First-principles data

Crystal, Space group, Method, Result
Ir₆MoTa, "P6̄m2, no. 187", r2SCAN meta-GGA, volume 15 Å³ per atom
CaNi3(CO3)4, R32, r2SCAN+U, elastic constant (C11) 250 GPa; elastic constant (C12) 123 GPa; elastic constant (C13) 80.0 GPa; elastic constant (C33) 150 GPa; elastic constant (C44) 40.0 GPa; elastic constant (C14) 24.5 GPa